CsPdNpSe3 [Cmcm, orthorhombic]
functional: r2SCAN+rVV10
centre of gravity of the occupied Np 5f states with respect to the Fermi energy: -0.88 eV
number of electrons in occupied 4p states per Se atom: 4.5
centre of gravity of the occupied Se 4p states with respect to the Fermi energy: -2.68 eV

Li4HI5 [Cm]
functional: r2SCAN+rVV10 shifted to the HSE06 gap
static refractive index n(0): 1.82
electronic part of the relative permittivity (ε_el): 3.31
refractive index at 589 nm: 1.86
double refraction at long wavelengths: 0.075
birefringence value (Δn) at λ = 589 nm: 0.092
ν_d: 25

Ca5MgZn2 [I4/mcm, tetragonal]
functional: DFT (r2SCAN)
⟨V_Bader⟩(Ca): 19.2 Å³
⟨V_Bader⟩(Mg): 68.8 Å³
⟨V_Bader⟩(Zn): 43.7 Å³

Pt2Ag3 [Pm, monoclinic]
functional: DFT (r2SCAN)
calculated E_gap: 0.00 eV

ScHf2Al2 [P4/mbm, tetragonal]
functional: DFT (r2SCAN)
DOS(E_F): 0.88 per eV per atom

Ag5Zn7 [C2/m, monoclinic]
functional: DFT (r2SCAN)
⟨V_Bader⟩(Ag): 17.5 Å³
⟨V_Bader⟩(Zn): 13.9 Å³

ordered Ga0.5Al0.5P [I-42d, tetragonal]
functional: r2SCAN + SOC
SOC-induced split-off energy of the valence band: 0.068 eV
magnitude of the valence-band spin splitting: 0.00 meV
conduction-electron spin splitting: 0.00 meV

Ba2TiO4 [I4/mmm, tetragonal]
functional: r2SCAN shifted to the HSE06 gap
ordinary-ray index of refraction at a wavelength of 589 nm: 2.16
n_c(589 nm): 2.21
measured: Ba2TiO4 (P21/c): refractive index 1.954 (at 589 nm, greatest principal value), refractive index 1.891 (at 589 nm, least principal value)